DFT results

formula & space group & method & result \\
\hline
Sn3GaCa3 & C2/m, #12 & HSE06 & theoretical energy band gap 0.0 eV \\
RhBiCa2O6 & P21/c, #14 & r2SCAN & electron density-of-states effective mass 3.9 m_e; electron effective density of states (Nc) at 300 K 1.9e+20 cm^-3; energy distance from the lowest conduction band to the next 0.00 eV; hole eff. mass 2.1 m_e; density of states effective mass of holes 3.7 m_e; hole effective density of states (Nv) at 300 K 1.8e+20 cm^-3 \\
Au2Pd4La3 & C2/m, #12 & r2SCAN & theoretical energy band gap 0.0 eV \\
RuCa2Ge2 & C2/m, #12 & r2SCAN & DOS at the Fermi level 0.54 per eV per atom \\
CuBaO2Br & Cmcm, #63 & r2SCAN & bandgap pressure coefficient α_P 4.8 meV/GPa; theoretical slope of E_g versus the natural logarithm of volume -0.19 eV; theoretical derivative of the smallest direct gap with respect to ln V -0.25 eV; bulk modulus −V(∂P/∂V) 38.4 GPa \\
PaY2Tl2S6 & C2/m, #12 & r²SCAN+rVV10 & formation energy -1.8 eV/atom \\
HgCdBr3 & C2/m & r²SCAN+rVV10 & formation energy -0.8 eV/atom \\
C14H12CuN4O4 & P21/c, #14 & r²SCAN+rVV10 & bandgap pressure coefficient α_P -15.3 meV/GPa; theoretical slope of E_g versus the natural logarithm of volume 0.24 eV; theoretical derivative of the smallest direct gap with respect to ln V 1.25 eV; bulk modulus −V(∂P/∂V) 15.7 GPa \\